Calculated properties

Compound & Space group & Functional & Calculated band gap [eV] \\
\hline
ZrKCs2Cl6 & Fm-3m & r2SCAN+rVV10 & 0.5 \\